Simulation summary

crystal & symmetry & case & method & remark & result \\
\hline
Zn2GeSiN4 & P21 & - & r2SCAN & - & incompressibility 200 GPa \\
TlC4N4H2 & C2/c & - & r2SCAN & - & mass per unit volume 3.67 g/cm3; energy relative to the most stable decomposition products 240 meV per atom; cohesive energy 4.98 eV per atom \\
TiHf2O6 & Pbcn & ion: O, by: vacancy, directions: 3 & a search for hops corrected in HSE06 (with a learned potential, which alone relaxed some or all structures) & here with no correction for the supercell's size & V_O diffusion barrier E_mig for transport in all three directions at the HSE06 level 1.02 eV \\
TlKGeTe5 & I4/mcm & - & r2SCAN & - & net spin moment 0.00 μB/atom \\
BiK3O4 & P-1 & (011) surface & r2SCAN & - & γ_surf 0.37 J/m² \\
InSiTe3 & P-31m & - & r2SCAN+rVV10 & - & cell volume per atom 31.3 A^3/atom \\
corundum-type Ta2Mg4O9 & - & - & DD-RSH-CAM with spin-orbit coupling & - & theoretical DD-RSH-CAM minimum direct gap minus fundamental gap 0.00 eV \\
AlTiAu2 & Fm-3m & (111) surface & r2SCAN+rVV10 & - & work function 4.67 eV \\
ScTlS2 & P63/mmc & - & r2SCAN, averaged at 300 K, over all directions & - & direction-averaged hole mass 0.37 mₑ \\
V8RhY7O32 & I-4 & - & r2SCANh & - & cell volume per atom 11.6 A^3/atom \\
La3Pd4 & R-3 & (3-2-12) surface & r2SCAN+rVV10 & - & work function 3.08 eV \\
Ga4ZnNi & I4/mcm & - & PBEsol & - & incompressibility 98 GPa \\
Ba12Ru3VO28 & P1 & - & r2SCAN & - & shear modulus 28 GPa; E 75 GPa \\
Gd2Ni2Zn & Immm & (001) surface & r2SCAN & - & γ_surf 1.20 J/m² \\
In2Mg2Sr & I4/mmm & - & r2SCAN & - & heat of formation -0.38 eV per atom \\
Li6Zn3B4O12 & P-1 & - & r2SCAN & - & shear modulus 39 GPa; E 100 GPa \\
Sn7Ti8HgF48 & Fm-3m & - & PBE0 & - & cell volume per atom 19.3 A^3/atom \\
Zr4ScN5 & I4/m & - & r2SCAN & - & equilibrium crystal shape (ECS) elongation 1; flatness of the equilibrium crystal habit 1; area-averaged γ of the equilibrium crystal shape (ECS) 1.585 J/m²; energy of formation for a particle 5 nanometres in size -1.833 eV per atom; Wulff shape sphericity Ψ 0.81 \\
GaLa3 & Pm-3m & - & r2SCAN & - & cell volume per atom 30.0 A^3/atom \\
Fe4RhAl2 & R-3m & (10-17) surface & r2SCAN & - & γ_surf 2.13 J/m² \\
V6Ta7 & R-3m & - & r2SCAN & - & equilibrium crystal shape (ECS) elongation 1; flatness of the equilibrium crystal habit 1.02; relative area of the most exposed facet family in the Wulff construction 24 %; area-averaged γ of the equilibrium crystal shape (ECS) 2.801 J/m²; energy of formation for a particle 5 nanometres in size 0.284 eV per atom; Wulff shape sphericity Ψ 0.98 \\
Al3Ho2 & Fdd2 & - & r2SCAN & - & shear modulus 48 GPa; E 118 GPa \\
CaTiPd6 & P4/mmm & - & r2SCAN & - & incompressibility 138 GPa \\
RhNi3Ge4 & P21/m & (102) surface, spin polarization neglected & RPBE & - & γ_surf 1.19 J/m² \\